First-principles data

the study of adsorption in HSE06 (starting from r2SCAN's structures) predicts that the B1 calcium sulfide(100) surface has a DFT-HSE06 adsorption energy of atomic hydrogen of 2.01 eV.

the study of adsorption in HSE06 (starting from r2SCAN's structures) predicts that the La2Pd5Au12(10-11) surface (#166) has a DFT-HSE06 adsorption energy of atomic hydrogen of -0.382 eV, an E_ads of CO (HSE06) of -1.30 eV and an atomic hydrogen adsorption energy minus CO adsorption energy with the HSE06 hybrid functional of 0.92 eV.

the study of adsorption in HSE06 (starting from r2SCAN's structures) predicts that the Ba3In2WO9(10-10) surface (#164) has a DFT-HSE06 adsorption energy of atomic hydrogen of -1.01 eV.

the study of adsorption in HSE06 (starting from r2SCAN's structures) predicts that the (103) surface of CaPd5P2 (Immm) has a DFT-HSE06 adsorption energy of atomic hydrogen of -0.54 eV, a DFT-HSE06 adsorption energy of atomic sulfur of -0.932 eV and an E_ads(H) − E_ads(S) (HSE06) of 0.39 eV.

the study of adsorption in HSE06 (starting from r2SCAN's structures) predicts that the Ta2Nb5Mo4(112) surface (#12) has a DFT-HSE06 adsorption energy of atomic hydrogen of -1.11 eV, a DFT-HSE06 adsorption energy of atomic chlorine of -2.49 eV and an E_ads(H) − E_ads(Cl) (HSE06) of 1.38 eV.

the study of adsorption in HSE06 (starting from r2SCAN's structures) predicts that the (10-10) surface of ZrTe (P-6m2) has a DFT-HSE06 adsorption energy of atomic hydrogen of -1.14 eV.

the study of adsorption in HSE06 (starting from r2SCAN's structures) predicts that the Li3Cu4(11-20) surface (#146) (remark: on one of two sides that nearly tie) has a DFT-HSE06 adsorption energy of atomic hydrogen of -0.45 eV, a DFT-HSE06 adsorption energy of atomic sulfur of -2.35 eV and an E_ads(H) − E_ads(S) (HSE06) of 1.90 eV.

the study of adsorption in HSE06 (starting from r2SCAN+rVV10's structures) predicts that the Ag2BeSiTe4(110) surface (#82) (remark: at this coverage) has a DFT-HSE06 adsorption energy of atomic hydrogen of 0.40 eV.

the study of adsorption in HSE06 (starting from r2SCAN's structures) gives the (11-22) surface of Sc2HfN3 (P-3m1) a DFT-HSE06 adsorption energy of atomic hydrogen of -1.47 eV, a DFT-HSE06 adsorption energy of atomic sulfur of -3.89 eV and an E_ads(H) − E_ads(S) (HSE06) of 2.42 eV.

the study of adsorption in HSE06 (starting from r2SCAN+rVV10's structures) predicts that the Al2GeS(110) surface (#122) has a DFT-HSE06 adsorption energy of atomic hydrogen of -0.10 eV.

the study of adsorption in HSE06 (starting from r2SCAN's structures) predicts that the yttrium orthoaluminate(100) surface (#62) has a DFT-HSE06 adsorption energy of atomic hydrogen of 0.95 eV.

the study of adsorption in HSE06 (starting from r2SCAN's structures) gives the La2IrGa(10-1) surface (#11) a DFT-HSE06 adsorption energy of atomic hydrogen of -0.89 eV, a DFT-HSE06 adsorption energy of atomic sulfur of -3.131 eV and an E_ads(H) − E_ads(S) (HSE06) of 2.24 eV.